DFT results

| crystal | symmetry | system | method | remark | result |
|---|---|---|---|---|---|
| C₂Cl₄N₃P | Cmcm, #63 | 2 GPa | r²SCAN+D3(BJ) | without LO-TO splitting | highest Γ-point phonon frequency 1554 cm-1 |
| CsGaTe₂ | Ama2, #40 | - | TPSS | - | average electron effective mass 0.82 m₀ |
| RhIn2 | Fddd | - | PET-MAD-S 1.6 (machine-learned potential) | - | B0 94 GPa |
| AgZnIn₂ | R3̄m, #166 | - | PET-OMAD-S (machine-learned potential) | without LO-TO splitting | highest Γ-point phonon frequency 179 cm-1 |
| CuMnO2 | P-1 | +2% biaxial strain in the (001) plane | SCAN | - | net spin moment 0.0 Bohr magnetons per atom |
| PtAlIn | P4/nmm, #129 | - | HSE | - | cell volume per atom 19 A^3/atom |
| Y4PdAl3 | Pmm2 | - | r²SCAN | - | enthalpy of formation -0.6 eV per atom |
| Cs₂BaCdAs₂ | I4mm, #107 | - | r²SCAN | - | enthalpy of formation -0.7 eV per atom |
| TiCo6Si5 | Cmmm | - | r²SCAN | - | ρ 6.876 g/cm^3; ⟨dNN⟩ 2.379 Å; a-axis length 3.934 Å; lattice parameter b 11.89 Å; c lattice constant 5.594 Å; mean distance d_avg of the 8 nearest atoms from the Si site 2.410 Å |
| K2CaTiSe4 | P2/m | - | HSE | - | calculated band gap Eg 1.0 eV |
| RuCo₆Ag₃ | P3m1, #156 | - | GGA-PBEsol | without LO-TO splitting | highest Γ-point phonon frequency 305 cm-1 |
| Cs₂HfI₃Cl₃ | Fmm2, #42 | - | HSE | - | calculated direct band gap 3.433 eV |
| ScZrBi | I4/mmm, #139 | - | MACE-MPA-0 (machine-learned potential) | - | frequency of the lowest Γ-point optical mode (negative values denote imaginary frequencies) 60.69 cm-1 |
| Ba2SeH2 | I4/mmm | -1.6% uniaxial strain along [100] | r²SCAN | - | average electron effective mass 0.50 m₀ |
| In₆NP₄As | P3m1, #156 | - | SevenNet-l3i5 (machine-learned potential) | - | G_Hill 30.60 GPa; polycrystalline Young's modulus (Hill) 78.76 GPa; elastic stiffness coefficient c11 103.0 GPa; elastic stiffness coefficient c12 41.80 GPa; elastic stiffness coefficient c13 36.90 GPa; elastic stiffness coefficient c33 117.2 GPa |
| Ga₃N₂Sb | R32, #155 | - | r²SCAN+rVV10 | - | ρ 4.378 g/cm^3; ⟨dNN⟩ 1.971 Å; a-axis length 5.565 Å; c lattice constant 30.46 Å; mean distance d_avg of the 3 nearest atoms from the Sb site 2.604 Å |
| C2H9N4O4As | Cc | at 0.5 GPa | rVV10 | without LO-TO splitting | highest Γ-point phonon frequency 3415 cm-1 |
| As2SeSBr2 | Pm | - | HSE06+D3 | - | calculated band gap Eg 1.7 eV |
| C10Br8 | P21/c | - | rVV10 | - | average electron effective mass 1.23 m₀ |
| HfVMo2N4 | P3m1 | -1% biaxial strain in the (0001) plane | r²SCAN | - | cell volume per atom 10 A^3/atom |
| Nb5CN4 | R-3m | - | SevenNet-0 (machine-learned potential) | - | elastic stiffness coefficient c44 76.66 GPa; Poisson's ratio νH in the Hill approximation 0.394; longitudinal sound velocity vl (polycrystalline) 6.554 km s⁻¹; S-wave velocity of the polycrystalline material 2.743 km s⁻¹; elastic-constant Debye temperature TD 413.5 K |
| Sr₂TaO₄ | I4/mmm, #139 | +3% [100] uniaxial strain, lateral dimensions fixed | MS-B86bl | - | density of states within about 0.2 eV of the Fermi energy 0.380 states/eV per atom; total energy per atom referenced to zero strain 9.956 meV per atom; uniaxial stress σ (positive in tension) 7.000 GPa |
| Rh₅Sn₃ | Cmmm, #65 | under biaxial strain of -3.6% in the (001) plane | PET-MAD-S 1.6 (machine-learned potential) | - | total energy per atom referenced to zero strain 30.16 meV per atom; mean biaxial stress (tension positive) -9.046 GPa |
| RbIn₂TiCl₆ | R3, #146 | under biaxial strain of -1.5% in the (0001) plane | MACE-MPA-0 (machine-learned potential) | - | cell volume per atom 33 A^3/atom |